First-principles data

layered LiO2Rh, under uniaxial strain of +1.6% in the [11-20] direction by r2SCAN => calculated electronic band gap 1.80 eV
cubic AlAs, under uniaxial strain of -0.5% in the [111] direction by PBEsol => cell length a 5.668 Å, ρ_calc 3.716 g cm⁻³, avg. NN distance rNN 2.451 Å, minimum first-shell coordination distance d_min of As 2.451 Å, longest As bond length in the first coordination shell 2.456 Å, strain averaged over the two transverse directions 0.106 %; vs measured: unstrained AlAs (F-43m): a = 5.66 Å (298 K); unstrained AlAs (zincblende, F-43m): density 3.76 g/cm³ (calculated from lattice parameter)
C4Si3Ti (space group P3m1) by PBEsol => elastic constant C13 83.89 GPa, elastic constant C33 450.2 GPa, elastic constant C44 38.39 GPa, Poisson's ratio νH in the Hill approximation 0.306, longitudinal wave speed cL in a polycrystal 9.768 km s⁻¹, polycrystalline transverse sound velocity 5.167 km s⁻¹
alpha-Ti (space group P6_3/mmc), under biaxial strain of -0.8% in the (0001) plane by PET-MAD-S 1.6 (machine-learned potential) => energy relative to the unstrained structure 1.431 meV per atom, average in-plane stress (tensile positive) -1.648 GPa
In (space group I4/mmm), under uniaxial strain of +2.4% in the [100] direction by PBEsol => ρ_calc 7.435 g cm⁻³; vs measured: unstrained In (face-centred tetragonal, I4/mmm): density 7.3 g/cm³ (293 K)
wurtzite SZn, under uniaxial strain of +2.4% in the [0001] direction by PBEsol on HSE06 bands + spin-orbit coupling => spherically averaged electron mobility μn (300 K) 442.5 cm² V⁻¹ s⁻¹, μn (∥ stress, 300 K) 485.0 cm² V⁻¹ s⁻¹, average μe perpendicular to the stress direction at T = 300 K 421.3 cm² V⁻¹ s⁻¹, Tr(μh)/3 at T = 300 K 40.72 cm² V⁻¹ s⁻¹, hole mobility parallel to the applied stress at 300 K 28.22 cm² V⁻¹ s⁻¹, average hole mobility perpendicular to the stress at 300 K 46.97 cm² V⁻¹ s⁻¹; vs measured: unstrained SZn (cubic, F-43m): electron mobility 165 cm²/(V s) (300 K); unstrained SZn (phase not stated): hole mobility 10 cm²/(V s) (single crystal, 300 K)
ordered In0.5Ga0.5P (space group P3m1), under uniaxial strain of +3.6% in the [0001] direction by PBEsol on HSE06 bands + spin-orbit coupling => spherically averaged electron mobility μn (300 K) 3029 cm² V⁻¹ s⁻¹, μn (∥ stress, 300 K) 3278 cm² V⁻¹ s⁻¹, average μe perpendicular to the stress direction at T = 300 K 2905 cm² V⁻¹ s⁻¹, Tr(μh)/3 at T = 300 K 174.0 cm² V⁻¹ s⁻¹, hole mobility parallel to the applied stress at 300 K 89.42 cm² V⁻¹ s⁻¹, average hole mobility perpendicular to the stress at 300 K 216.4 cm² V⁻¹ s⁻¹; vs measured: In0.5Ga0.5P (alloy, F-43m): electron mobility 3000 cm²/(V s) (2e+15 carriers per cm³, 300 K, undoped, n-type), hole mobility 40 cm²/(V s) (1e+18 carriers per cm³, 300 K, p-type, Zn-doped)
rock-salt LaSb (space group Fm-3m), -3% biaxial strain in the (001) plane, other dimensions held by LDA => density of states N(E) averaged over approximately EF ± 0.2 eV 0.178 states/eV per atom, average Fermi velocity 5.688 10⁵ m/s, energy relative to the unstrained structure 35.53 meV per atom, average in-plane stress (tensile positive) -6.220 GPa